DFT results

ZrNbB4 (No. 191) / DFT-r2SCAN / phonon-limited resistivity at 300 K along the most conductive direction (r2SCAN) 6.12 micro-ohm cm / ratio of the largest to the smallest principal resistivity calculated with r2SCAN 1.26 / phonon-limited electrical resistivity at 77 K from the Ziman formula 0.40 micro-ohm cm / phonon-limited temperature coefficient of resistivity α (r2SCAN, 300 K) 0.49 % per K / Drude momentum relaxation time at T = 300 K calculated with r²SCAN 15.1 fs / unscreened plasma frequency ωp from the r²SCAN functional 7.01 eV
NaWO3 (Im-3) / DFT-r2SCAN / phonon-limited resistivity at 300 K along the most conductive direction (r2SCAN) 7.73 micro-ohm cm / ratio of the largest to the smallest principal resistivity calculated with r2SCAN 1 / phonon contribution to the resistivity at 77 K (Ziman formula, r2SCAN meta-GGA) 0.49 micro-ohm cm / phonon-limited temperature coefficient of resistivity α (r2SCAN, 300 K) 0.516 % per K / Drude momentum relaxation time at T = 300 K calculated with r²SCAN 22.2 fs / unscreened plasma frequency ωp from the r²SCAN functional 5.34 eV